{"formula": "BSb", "case": "sheet, +3.6% biaxial strain in its plane", "xc": "revPBE", "ionization potential (IP) [eV]": 4.4}
{"formula": "CoCl2", "case": "two-dimensional crystal, ε_biax = +3.6% in plane", "xc": "r2SCAN", "ionization potential (IP) [eV]": 7.1}
{"formula": "BiSbTe3", "case": "two-dimensional crystal, ε_biax = -1.5% in plane", "xc": "PBEsol", "ionization potential (IP) [eV]": 5.0}
{"formula": "ScSbSe2Te", "case": "two-dimensional crystal", "xc": "LDA", "remark": "doubtful", "ionization potential (IP) [eV]": 5.3}
{"formula": "VReS4", "case": "two-dimensional crystal, ε_biax = +1% in plane", "xc": "HSE06", "ionization potential (IP) [eV]": 6.0}
{"formula": "Bi2SSeTe", "case": "sheet", "xc": "PBEsol", "remark": "doubtful", "ionization potential (IP) [eV]": 5.9}
{"formula": "SnCdO2", "case": "two-dimensional crystal", "xc": "PBEsol", "remark": "doubtful", "ionization potential (IP) [eV]": 5.2}
{"formula": "WMoS4", "case": "two-dimensional crystal, uniaxially strained in-plane by -0.75%, normal to a shortest lattice vector", "xc": "r2SCAN", "ionization potential (IP) [eV]": 6.0}
{"formula": "CoNiBr4", "case": "sheet, +0.75% biaxial strain in its plane", "xc": "LDA+U", "ionization potential (IP) [eV]": 7.0}
{"formula": "SnS2", "case": "sheet, +3% biaxial strain in its plane", "xc": "LDA", "ionization potential (IP) [eV]": 7.1}
{"formula": "SnBiSbTe4", "case": "two-dimensional crystal, ε_biax = +1.5% in plane", "xc": "PW91", "ionization potential (IP) [eV]": 5.2}
{"formula": "Bi2AsSb3Se4Te5", "case": "two-dimensional crystal, +2.4% uniaxial strain along the shortest lattice vector", "xc": "r²SCAN+D4", "remark": "doubtful", "ionization potential (IP) [eV]": 5.2}